DFT results

Within hybrid DFT (HSE06), LuPS4 (lutetium thiophosphate) (space group P-1) is found to have a calculated smallest direct gap of 3.19 eV and a calculated energy gap including spin-orbit interaction of 3.03 eV.

Within DFT (r2SCAN), Mg3RhAl3Ge2 (space group P-62m) is found to have a g(E_F) of 0.42 per eV per atom.

C8H10ClN3O (space group P-1) was studied in r2SCAN+rVV10, where its energy above hull (E_hull) equals 214 meV per atom, its E_coh equals 4.71 eV per atom and its theoretical density equals 1.47 g/cm³.

Experimentally, Ti3O5 (monoclinic, C2/m) has a density of 4.24 g/cm³ (theoretical density). Within r2SCAN+U, Ti3O5 (space group Cmc21) is found to have an elastic shear modulus of 64.4 GPa, a Young's modulus of elasticity of 173 GPa, a Poisson ratio (ν) of 0.34, a theoretical density of 3.92 g/cm³, a bulk modulus B of 178 GPa and a universal anisotropy of 0.83.

Ho2Cu2O2SeS (space group P4mm) was studied in hybrid DFT (HSE06) (remark: 4f levels left out), where its calculated smallest direct gap equals 2.49 eV.

Rb2Mg2S3 (space group C2/m) was studied in r2SCAN+rVV10, where its electron effective mass m* equals 0.34 m0.

RbTl2InBr4 (space group P2/m) was studied in r2SCAN+rVV10, where its average Bader volume of Rb equals 28.3 Å3, its average Bader volume of Tl equals 33.4 Å3, its average Bader volume of In equals 32.7 Å3 and its average Bader volume of Br equals 41.5 Å3.

Within r2SCAN+rVV10, BaCoGe (space group P4/nmm) is found to have a ħω_p of 2.20 eV, an rms band velocity at the Fermi level of 3.26 ×10⁵ m/s, a figure of merit ρ_0λ of 35.3 ×10⁻¹⁶ Ω m², a ħω_p,min of 1.21 eV, an ω_p,max of 2.55 eV and a ρλ product along the best axis of 27.1 ×10⁻¹⁶ Ω m².